formula  symmetry  functional  average distance d<sub>avg</sub> from Zr to the 8 nearest atoms [Å]  average distance d<sub>avg</sub> from Ti to the 8 nearest atoms [Å]
Zr<sub>3</sub>TiTe<sub>12</sub>  Cm, No. 8  r2SCAN+D3(BJ)  3.005  2.933